Simulation summary

Compound & Symmetry & System & Method & Result \\
\hline
Co$_{2}$NiPt & P4mm & - & PET-OMat-S (machine-learned potential) & lowest optical phonon at the zone centre (negative if imaginary) 135.8 cm⁻¹ \\
HfTi2N3 & I4/mmm & +2.4% biaxial strain in the (100) plane, other dimensions held & SevenNet-0 (machine-learned potential) & energy relative to the unstrained cell 23.01 meV/atom; mean in-plane stress, positive in tension 14.45 GPa \\